{"formula": "diamond cubic elemental silicon", "sg": "Fd-3m", "case": "O at an interstitial site complexed with substitutional Pt (O_i–Pt_Si), defect charge -1, Cs point symmetry", "xc": "HSE06 at r2SCAN's lattice", "O–Si separation averaged over 2 neighbours of the defect's oxygen atom (64-site supercell, single-k-point sampling) [Å]": 1.623}